Calculated properties

Formula, System, Method, Remark, 0 K thermochemical limit for the reaction [eV]
gas-phase dissociative electron attachment e⁻ + MoO2Et → Mo(O)Et⁻ + O, -, CCSD(T)//ωB97X-D3(BJ), not checked against measurements; some of this molecule's thresholds have a large triples correction; a ground state's spin is unsure, 5.82
the gas-phase dissociative ionization e⁻ + CH3CHF → CH3CF + H⁺ + 2 e⁻, parent molecule: 1-fluoroethyl radical, PBE0-D3(BJ)//ωB97X-D3(BJ), not checked against measurements, 17.55
the gas-phase ion-pair formation e⁻ + SiF3(OiPr) → SiF3⁻ + OiPr⁺ (rearranged) + e⁻, -, PBE0-D3(BJ)//ωB97X-D3(BJ), not checked against measurements, 8.55
the gas-phase dissociative electron attachment e⁻ + YMe2 → YMe + CH3⁻, -, B2GP-PLYP-D3(BJ)//ωB97X-D3(BJ), not checked against measurements, 2.37
"dissociative electron ionisation of isolated TaCl₅(C₂H₄) (products: TaCl₅, C₂H₄⁺, 2 e⁻)", -, PBE0-D3(BJ)//ωB97X-D3(BJ), not checked against measurements, 10.52
gas-phase dissociative electron attachment e⁻ + InMe2(OtBu) → InMe(OtBu) + CH3⁻, -, r2SCAN-D4//ωB97X-D3(BJ), not checked against measurements, 2.43
gas-phase dissociative electron attachment e⁻ + WOCl4(PMe3) → WOCl3(PMe3) + Cl⁻, -, r2SCAN-D4//ωB97X-D3(BJ), not checked against measurements, -1.13
"H⁻ formation from gaseous SiH₃(CF₃) by electron-induced ion-pair dissociation, leaving a rearranged SiH₂(CF₃)⁺ fragment", -, ωB97M-V//ωB97X-D3(BJ), not checked against measurements, 9.81
gas-phase ion-pair formation e⁻ + Mo(SiMe3)F5 → MoF5⁻ + SiMe3⁺ + e⁻, -, r2SCAN-D4//ωB97X-D3(BJ), not checked against measurements; the neutral has a lower form, 4.94
dissociative ionization of gaseous SiHF into SiF + H⁺ + 2 e⁻ by electron impact, -, CCSD(T)//ωB97X-D3(BJ), not checked against measurements, 16.76
gas-phase dissociative electron attachment e⁻ + HfCp(NH2)3 → HfCp(NH2)2 + NH2⁻, -, ωB97M-V//ωB97X-D3(BJ), not checked against measurements, 3.75
the gas-phase dissociative ionization e⁻ + 2-C4F8 → CF3CFCCF3⁺ (rearranged) + F + 2 e⁻, parent molecule: (E)-octafluoro-2-butene, ωB97M-V//ωB97X-D3(BJ), -, 13.21
reaction ZrS(g) + e⁻ → Zr⁺(g) + S⁻(g) + e⁻, -, B2GP-PLYP-D3(BJ)//ωB97X-D3(BJ), not checked against measurements; a ground state's spin is unsure; an atom's spin-orbit lowering may be too small, 10.17
the gas-phase dissociative electron attachment e⁻ + MnOBr → MnBr⁻ + O, -, PBE0-D3(BJ)//ωB97X-D3(BJ), not checked against measurements, 2.65
dissociative electron attachment to gas-phase SiCl₃(OSiH₃) yielding SiCl₂(OSiH₃)⁻ + Cl, -, CCSD(T)//ωB97X-D3(BJ), not checked against measurements, 2.16
gas-phase dissociative electron attachment e⁻ + FeCpCl(CO)2 → FeCl(CO)2⁻ + Cp, -, PBE0-D3(BJ)//ωB97X-D3(BJ), not checked against measurements; the double hybrid and the other functionals disagree, 0.42
gas-phase dissociative ionization e⁻ + InMe2(AsH3) → InMe(AsH3) + CH3⁺ + 2 e⁻, -, r2SCAN-D4//ωB97X-D3(BJ), not checked against measurements, 11.29
gas-phase reaction e + BH → B⁺ + H + 2e, -, CCSD(T)//ωB97X-D3(BJ), not checked against measurements, 11.73
"gas-phase dissociative ionization e⁻ + Ru(C4H6) → Ru⁺ + 1,3-C4H6 + 2 e⁻", ligand: butadiene, r2SCAN-D4//ωB97X-D3(BJ), not checked against measurements; an atom's spin-orbit lowering may be too small, 9.96
"gas-phase dissociative electron attachment e⁻ + 1,3-C4H6 → CH2CHCCH2 + H⁻", "parent molecule: 1,3-butadiene", ωB97M-V//ωB97X-D3(BJ), not checked against measurements, 3.44
the gas-phase dissociative ionization e⁻ + PbOF2 → PbF2 + O⁺ + 2 e⁻, -, ωB97M-V//ωB97X-D3(BJ), not checked against measurements, 14.23
dissociative electron attachment to gas-phase WOCl₂ yielding WCl₂⁻ + O, -, ωB97M-V//ωB97X-D3(BJ), not checked against measurements; a ground state's spin is unsure, 5.43
dissociative ionization of gaseous ZnF(OH) into Zn(OH) + F⁺ + 2 e⁻ by electron impact, -, CCSD(T)//ωB97X-D3(BJ), not checked against measurements, 22.70
gas-phase dissociative electron attachment e⁻ + GeCl3(NEt2) → GeCl2(NEt2)⁻ + Cl, -, B2GP-PLYP-D3(BJ)//ωB97X-D3(BJ), not checked against measurements, 0.78